Calculated properties

r2SCAN on r2SCAN+rVV10 geometries predicts that a Pca2_1 ZrO2 (100) slab in vacuum (6 cation layers) (polar axis c, 1×2 cell, bare, doped with 1 N for O and 1 F for O per 51 Å² cell, dopants in the second cation layer) (remark: not checked against measurements; the doped film is only metastable) has a N doping energy relative to HF and NH3 as reactants and H2O as product of 1.797 eV per N and a Δ(E_vac,near − E_vac,far) on doping (faces near to and far from the dopants) of -0.33 eV. LDA gives polar orthorhombic (Pca21) Hf0.5Zr0.5O2 with Ga on 3.12% of the cation sites and P on 3.12% of the cation sites (stress-free, one quasi-random Hf15Zr15GaPO64 cell, single domain, axis 1 the long one and 3 along the polarization as counted from fluorite) (remark: not checked against measurements) a C44 of 80 GPa, a C55 of 80 GPa and a C66 of 115 GPa. PBEsol on HSE06 geometries gives Co on Ti's site in anatase TiO2 (I41/amd) (charge 0, spin 1/2, about C2v symmetry, nucleus: Ti with 6 O at 1.92 to 2.00 Å, 3.03 Å from the atom with the most spin, mean of 2 alike) (remark: hardly checked against measurements for such a metal; a lower, rearranged state exists) a ⁴⁷Ti Fermi contact term a_iso of -2.96 MHz and a ⁴⁷Ti anisotropic hyperfine coupling b (A∥ = a + 2b) of -0.36 MHz. harmonic transition-state theory on optB88-vdW//rev-vdW-DF2 gives the reaction Ni(CH2CHCH2)(Cp)* → Ni(CH2CHCH)(Cp)* + H* on Ni-terminated δ-Ni2Si(100) (axes b < a < c) precovered with 4.8 I per nm² (lateral cell area: 1.05 nm²) (remark: the same calculation in rev-vdW-DF2 missed its lab check on clean surfaces' barriers; the barrier may be too high, as the path starts above the reactants' lowest state; the layer rearranges into a higher form than its reference, and a lower one may exist; may be too fast, as any rise to the separated fragments isn't counted) a log10(k_f/s⁻¹) at 200 °C of -2.0, a log10(k_f/s⁻¹) at 300 °C of 0.5, a log10(k_f/s⁻¹) at 400 °C of 2.3 and a common logarithm of the reaction probability per surface collision from the gas phase at 300 °C, layer blocking not included of -8.4. r2SCAN molecular dynamics gives the nitrogen recoil atom in boron nitride (F-43m) (E_recoil = 29.7 eV, single run, T = 0 K, N = 184 atoms, CN = 4 (B), PKA direction [0.17 -1 0.01], 48° off the PKA→B bond vector, impact parameter b = 0.6 Å to N 3.6 Å ahead) a recoil atom displacement after 26.17 fs of 2.34 Å, a recoil atom displacement after 40.4 fs of 2.57 Å, a recoil atom displacement after 58.54 fs of 2.83 Å, a recoil atom displacement after 88.59 fs of 3.06 Å and a recoil atom displacement after 130.35 fs of 3.03 Å. rev-vdW-DF2//r2SCAN+rVV10 gives the reaction WCl5 → WCl4* + Cl* (dissociative adsorption) on clean niobium (110) surface (lateral cell area of 1.23 nm²) (remark: not checked against measurements; other bonds change too) an E(product) − E(separated reactants) of -7.94 eV. r²SCAN predicts that an O atom (bonded to 1 Ga and 2 Zn at 1.80 to 1.95 Å) in amorphous Ga-Zn oxide (Ga:Zn = 2:1) (defect-free, quenched sample 8) (remark: such values missed their lab check; a learned potential made the glass) has a ¹⁷O quadrupolar coupling constant C_Q of 4.85 MHz and an EFG asymmetry parameter η of 0.63. HSE06 on r2SCAN geometries gives an In atom (bonded to 5 O; to 6 O without the defect; 2.46 Å from the defect) at an O vacancy (charge 0; the missing O was bonded to 2 In and 1 Ga; nearest metals Ga at 1.6 Å, In at 1.8 Å, In at 2.5 Å, In at 3.3 Å and In at 3.5 Å) in amorphous In-Ga-Zn oxide (In:Ga:Zn = 4:1:1) (remark: such values missed their lab check, which had only other elements; a learned potential made the glass) a ¹¹⁵In NMR quadrupolar coupling parameter C_Q of 330 MHz. r²SCAN gives heavily doped InGaZnO4 (R3m) in which 1.4×10²¹ arsenic atoms per cm³ replace 11.1% of the gallium atoms (Ga and Zn on separate crystal planes, periodically arranged neutral dopants, cell fixed to the undoped r2SCAN one, site point group m, spin-orbit interaction omitted) (remark: not checked against measurements; another form is close in energy, and other methods may prefer it; the conduction band edge is ill-defined) a doping-induced energy shift of the bottom level of the split CB edge manifold of -0.981 eV, a spectral weight (split conduction band edge, lowest level) of 47 %, a doping-induced shift of the second-lowest level of the split conduction band edge of 0.651 eV and a spectral weight of the second-lowest level formed by splitting of the conduction band edge E_c of 52 %. harmonic transition-state theory on rev-vdW-DF2 predicts that the step Ru(acac)3* → Ru(CH3C(O)CHC(CH2)O)(acac)2* + H* on the (0001) face of ruthenium precovered by 5.7 NH adsorbates per nm² (1.59 nm² cell, acac: acetylacetonate) (remark: this method missed its lab check on clean surfaces' barriers; may be too fast, as any rise to the separated fragments isn't counted) has a log10(k_f/s⁻¹) at 200 °C of 11.7, a log10(k_f/s⁻¹) at 300 °C of 11.8 and a log10(k_f/s⁻¹) at 400 °C of 11.9. r2SCAN-D4//ωB97X-D3(BJ) predicts that the gas-phase dissociation Hf(GeH3)(NMe2)3 → Hf(GeH3)(NMe2)2 + NMe2 (remark: not checked against measurements) has an energy required to break the bond at T = 0 K of 4.14 eV. BEEF-vdW on rev-vdW-DF2 geometries gives an ordered monolayer of the thiol C10H5F17S (R-SH → RS* + ½ H2, R = 1H,1H,2H,2H-perfluorodecyl) on bare CoSi2(111), ending in a Si-Co-Si trilayer (remark: not checked against measurements; a small difference, which magnifies errors) an incremental reaction energy per added molecule (2.34 → 2.73 nm⁻², negative if exothermic) of -2.2 eV and an incremental reaction energy per added molecule (2.73 → 3.28 nm⁻², negative if exothermic) of -1.2 eV.